Computed values

With r2SCAN, we obtain for an O atom (bonded to 3 Ga; 2.68 Å from the defect) at interstitial H (charge -1; as H on metal; nearest metals Ga at 1.6 Å, In at 2.3 Å, Zn at 2.7 Å, Ga at 3.0 Å and Ga at 3.0 Å) in a-InGaZnO4 (low density, 4.75 g/cc) (remark: not checked against measurements; a learned potential made the glass; usually not the lowest form at this charge; includes a lasting rearrangement of the glass; without the cell's charged background, about 0.2 eV higher per unit of positive charge; with the core hole its sign may differ) an initial-state O 1s core-level binding energy shift relative to the O average in the defect-free film of 0.23 eV and an initial-state chemical shift of the O 1s XPS binding energy from the same atom's defect-free value of -0.33 eV.